{"compound": "tetragonal Li₂NiGeO₄", "space_group": "P4₁22, tetragonal", "method": "r2SCAN", "largest local moment [μB]": 1.62, "net magnetization [T]": 0.00, "lowest energy among non-FM spin configurations, referenced to FM [meV per magnetic atom]": -4}
{"compound": "rhombohedral barium praseodymium phosphide (Ba₂Pr₇P₆)", "space_group": "R3̄m, rhombohedral", "method": "r²SCAN+rVV10", "remark": "4f moments left out", "largest local moment [μB]": 0.22, "net magnetization [T]": 0.00, "unsigned degree of spin polarisation at E_F [%]": 0.00, "lowest energy among non-FM spin configurations, referenced to FM [meV per magnetic atom]": -11}
{"compound": "triclinic copper tungsten molybdenum oxide (CuWMoO₇)", "space_group": "P1̄, triclinic", "method": "r2SCAN", "largest local moment [μB]": 0.63, "net magnetization [T]": 0.00, "lowest energy among non-FM spin configurations, referenced to FM [meV per magnetic atom]": -17}
{"compound": "orthorhombic magnesium scandium zirconium nitride (Mg₄Sc₂Zr₃N₉)", "space_group": "Immm, orthorhombic", "method": "r2SCAN", "remark": "the magnetic order is undecided", "largest local moment [μB]": 0.18, "net magnetization [T]": 0.00, "unsigned degree of spin polarisation at E_F [%]": 0.00, "lowest energy among non-FM spin configurations, referenced to FM [meV per magnetic atom]": -2}
{"compound": "orthorhombic Li₃ScTiV₃Co₅Ge₅", "space_group": "Imm2, orthorhombic", "method": "r²SCAN+rVV10", "largest local moment [μB]": 1.73, "net magnetization [T]": 0.00, "unsigned degree of spin polarisation at E_F [%]": 18, "lowest energy among non-FM spin configurations, referenced to FM [meV per magnetic atom]": -4}
{"compound": "cubic Ti-Ni-Ga compound Ti₃Ni₂Ga", "space_group": "Fd3̄m, cubic", "method": "r2SCAN", "largest local moment [μB]": 0.31, "net magnetization [T]": 0.21, "unsigned degree of spin polarisation at E_F [%]": 66, "lowest energy among non-FM spin configurations, referenced to FM [meV per magnetic atom]": 8}
{"compound": "Zr2TiS3Cl3", "space_group": "P21/m", "method": "r²SCAN+rVV10", "remark": "the magnetic order is undecided", "largest local moment [μB]": 1.05, "net magnetization [T]": 0.00, "lowest energy among non-FM spin configurations, referenced to FM [meV per magnetic atom]": -30}
{"compound": "Zr2W2O7", "space_group": "Fd-3m", "method": "r²SCAN+U", "largest local moment [μB]": 1.43, "net magnetization [T]": 0.00, "lowest energy among non-FM spin configurations, referenced to FM [meV per magnetic atom]": -194}